{"formula": "orthorhombic SeSn", "sg": "Pnma", "xc": "r2SCAN+rVV10", "Eb (hydrogenic donor) [meV]": 4.0, "donor Bohr radius [Å]": 58.9, "static dielectric constant for point-charge screening": 30.2}